Mg2PdAu intermetallic [P4/mmm] by r2SCAN -> magnitude of C_Q(Pd) 22.9 MHz, highest ν_NQR(Pd) 6.88 MHz
Sr4MgZn [P4/mmm] by r2SCAN -> ε_2 at 3 eV excluding the intraband (Drude) term 3.9, ε_2 at 5 eV excluding the intraband (Drude) term 2.3
yttrium nickel chromium oxide (Y4NiCr3O12) [P-1] by HSE06 -> calculated minimum direct energy gap 1.59 eV
sodium silver plutonium chloride (NaAgPuCl6) [P-31c] by HSE06 -> calculated minimum direct energy gap 2.04 eV
InSb2O4Cl [P4/mmm] by r2SCAN -> valence-band separation E_v1 − E_v2 1.17 eV
Ag5Si2Te7 [C2] by r²SCAN+rVV10 -> calculated band gap 0.00 eV
NiPt9Al2 intermetallic [P4/mmm] by r2SCAN -> orbital-resolved DOS at E_F for Ni 3d (eV⁻¹ per Ni atom) 1.59, orbital-resolved DOS at E_F for Pt 5d (eV⁻¹ per Pt atom) 0.87, orbital-resolved DOS at E_F for Al 3p (eV⁻¹ per Al atom) 0.11
gadolinium chromium chloride (GdCrCl6) [C2] by r²SCAN+U+rVV10 -> average spin moment per Gd atom including induced moments 7 μB, average spin moment per Cr atom including induced moments 3 μB
CuPF6 [Fm-3m] by HSE06 -> calculated minimum direct energy gap 3.48 eV, calculated band gap with SOC 3.45 eV
CuAl3 intermetallic [P4_2/n] by r2SCAN -> free-carrier plasma energy without interband screening 6.01 eV, unscreened plasma energy (minimum over polarisation directions) 5.41 eV, lowest-energy plasmon 16.17 eV, −ε_1/ε_2 at 633 nm 0.82, percentage of solar radiation absorbed by an opaque slab 19 %, T_lum (film thickness 10 nm) 8 %
Ag3SF [R3] by r2SCAN -> volume 19.3 A^3/atom
MnPd6Al intermetallic [P4/mmm] by r2SCAN -> volume 14.7 A^3/atom
thorium copper phosphide (ThCu2P2) [P-3m1] by r2SCAN -> first-order pressure coefficient of the electronic gap -20.2 meV/GPa, calculated dE_g/d ln V 2.37 eV, calculated direct band gap deformation potential ∂E_g,dir/∂ln V 2.08 eV, modulus of hydrostatic compression 117 GPa
La2Ni2Ag intermetallic [Cmmm] by r2SCAN -> stiffness coefficient c11 86.8 GPa, stiffness coefficient c12 54.2 GPa, stiffness coefficient c13 55.0 GPa, stiffness coefficient c22 89.3 GPa, stiffness coefficient c23 44.7 GPa, stiffness coefficient c33 96.6 GPa
manganese cobalt gallium silicide (Mn2Co4GaSi) [R-3m] by r2SCAN -> electron occupation of the 3d subshell per manganese atom 5.8, band center ε_3d − E_F of occupied Mn states -2.31 eV, electron occupation of the 3d subshell per cobalt atom 8.0, band center ε_3d − E_F of occupied Co states -1.88 eV, electron occupation of the 4s subshell per gallium atom 1.2, band center ε_4s − E_F of occupied Ga states -7.69 eV
TaNiAs [Pnma] by r2SCAN -> (ρλ)_max (worst transport axis) 52.3 ×10⁻¹⁶ Ω m²
thallium bismuth iron oxide (Tl2BiFeO6) [C2/c] by r²SCAN+U -> calculated minimum direct energy gap 1.62 eV, calculated band gap with SOC 1.57 eV
Yb2Cu4As3 [P-62m] by r2SCAN -> N(E_F) 0.45 per eV per atom
LaAu2Sn3 [C2/m], 119Sn Mössbauer spectrum by r2SCAN -> average isomer shift relative to CaSnO3 or SnO2 2.22 mm/s
Nb12VSn3 [Pmmm] by r2SCAN -> electron occupation of the 4d subshell per niobium atom 4.3, band center ε_4d − E_F of occupied Nb states -1.82 eV, electron occupation of the 3d subshell per vanadium atom 3.7, band center ε_3d − E_F of occupied V states -1.29 eV, electron occupation of the 5s subshell per tin atom 1.2, band center ε_5s − E_F of occupied Sn states -8.40 eV
K2CdMnBr6 [P21/c] by r²SCAN+U+rVV10 -> EFG V_zz (K) -0.60 ×10²¹ V/m², K quadrupolar asymmetry parameter η_Q 0.26, magnitude of C_Q(K) 0.877 MHz, highest ν_NQR(K) 0.443 MHz, EFG V_zz (Cd) 1.24 ×10²¹ V/m², Cd quadrupolar asymmetry parameter η_Q 0.31
Sr2Zn4In3Ga [P-4m2] by r2SCAN -> (ρλ)_max (worst transport axis) 16.8 ×10⁻¹⁶ Ω m²
Mg3IrBi intermetallic [Pmma] by r2SCAN -> real part ε_1 of the complex permittivity for 633 nm light 0.81, ε″(633 nm) 18
SrCa2Se3 [P-3m1] by r²SCAN+rVV10 -> stiffness coefficient c11 94.3 GPa, stiffness coefficient c12 25.9 GPa, stiffness coefficient c13 33.2 GPa, stiffness coefficient c33 88.1 GPa, stiffness coefficient c44 42.6 GPa, stiffness coefficient c14 10.7 GPa
C7H7NO5S [P-1] by r²SCAN+rVV10 -> distance to the convex hull 394 meV per atom, E_coh 4.72 eV per atom, density 1.73 g cm⁻³
gold antimonide (AuSb3) [Cmmm] by r²SCAN+rVV10 -> spectral reflectance R(λ) at 450 nm 88 %, spectral reflectance R(λ) at 550 nm 89 %, spectral reflectance R(λ) at 633 nm 89 %, spectral reflectance R(λ) at 650 nm 89 %
ordered HfGa0.5Al0.5 [P2_1/m] by r2SCAN -> rigidity modulus 75.9 GPa, Young's modulus E 190 GPa, Poisson's coefficient ν 0.25, density 10.2 g cm⁻³, modulus of hydrostatic compression 127 GPa, elastic anisotropy (universal index) 1.2
Y4Mg5 [I4/mmm] by r2SCAN -> volume 27.7 A^3/atom
francium cobalt fluoride (FrCo2F6) [Imma] by r²SCAN+U -> average Bader charge of Fr 0.96 e, average Bader charge of Co 1.79 e, average Bader charge of F -0.76 e
silver aluminum telluride (AgAlTe2) [I-42d] by GW (G₀W₀@r²SCAN) -> calculated band gap 2.31 eV; vs expt.: band gap = 2.27 eV (chalcopyrite, direct)
magnesium cobalt tungsten oxide (Mg2CoWO6) [P2_1/c] by r²SCAN+U -> stiffness coefficient c44 77.6 GPa, stiffness coefficient c55 86.0 GPa, stiffness coefficient c66 69.2 GPa, stiffness coefficient c15 0.7 GPa, stiffness coefficient c25 -4.5 GPa, stiffness coefficient c35 4.2 GPa
rock-salt LaN [Fm-3m] by r2SCAN -> stiffness coefficient c11 223 GPa, stiffness coefficient c12 86.0 GPa, stiffness coefficient c44 74.3 GPa